Crystal, Space group, Theory, Calculated least direct gap [eV]
BrFISr, C2/m, HSE06 hybrid DFT, 2.86